Computed values

According to RPBE, BaSrNb₄O₁₂ in P2/m, No. 10 has a hole conductivity effective mass (directional harmonic mean) of 1.226 m0.
According to GGA-PBE, Hg₂SbBr in P3m1, No. 156 has a mean atomic volume of 32.7 A^3/atom.
At the MACE-MPA-0+D3(BJ) (machine-learned potential) level, buetschliite (K₂CaC₂O₆) (under uniaxial strain of +1.5% in the [11̄00] direction) shows an E(ε) − E(0) of 1.003 meV/atom and a uniaxial stress (+ tensile, − compressive) of 1.542 GPa.
At the PET-OMat-S (machine-learned potential) level, ZrWSi₂ in Pmmm, No. 47 shows a mean atomic volume of 16.3 A^3/atom.
According to GGA-PBE, CoAuC2Se2 in Pc has a d_min(C–first shell) of 1.952 Å and a longest C bond length in the first coordination shell of 2.222 Å.
According to PBE+D3(BJ), ZnSnN₂ in R3m, No. 160 ((112̄0)-plane biaxial strain: +0.75%) has a mean atomic volume of 14.1 A^3/atom.
At the MACE-MPA-0+D3(BJ) (machine-learned potential) level, In₃GaSe₄ in P3m1, No. 156 shows a G_VRH of 16.29 GPa, a Young's modulus (Voigt–Reuss–Hill average) of 40.95 GPa, a C11 of 70.47 GPa, a C12 of 26.39 GPa, a C13 of 8.61 GPa and a C33 of 40.32 GPa.
According to PET-MAD-S 1.6 (machine-learned potential), Ti₄Si₃C in Fmmm, No. 69 has a mean atomic volume of 13.8 A^3/atom.
At the r²SCAN level, alpha-B in R-3m (-2.4% biaxial strain in the (10-10) plane) shows a hole conductivity effective mass (directional harmonic mean) of 0.255 m0. Experiment gives unstrained B (β-rhombohedral, R-3m) a hole mass of 1.8 m_e.
At the rev-vdW-DF2 level, MoVTe4 in P-6m2 shows a density of electronic states g(E) within roughly 0.2 eV on either side of the Fermi level of 0.299 states/eV per atom, a degree of spin polarisation around EF of -25.24 % and a largest local spin magnetic moment μ_spin of 0.863 μ_B.
According to GGA-PBE, Na₃OCl in Pm3̄m, No. 221 has a calculated energy gap of 2.34 eV.
At the GGA-PBE level, PtCoOSe in R3m, No. 160 (under uniaxial strain of +1.5% in the [11̄00] direction) shows an average lateral strain of -0.427 %.
According to GGA-PBE, Zr₂Co₂BiSb in R3m, No. 160 has a mean atomic volume of 19.5 A^3/atom.
At the GGA-PBE level, TaNbCN in P4/mmm, No. 123 ((001)-plane biaxial strain: +2.4%) shows a density of electronic states g(E) within roughly 0.2 eV on either side of the Fermi level of 0.425 states/eV per atom, an average vF of 8.392 10⁵ m/s, an E(ε) − E(0) of 28.22 meV/atom and a direction-averaged in-plane stress σip (positive for tension) of 16.47 GPa.
At the WC level, CuAl₂Se₄ in Fd3̄m, No. 227 shows a mean atomic volume of 20.7 A^3/atom.
At the PET-OMat-S (machine-learned potential) level, VSiC₂ in P6₃mc, No. 186 shows a G_VRH of 80.90 GPa, a Young's modulus (Voigt–Reuss–Hill average) of 212.7 GPa, a C11 of 337.5 GPa, a C12 of 108.3 GPa, a C13 of 123.2 GPa and a C33 of 333.9 GPa.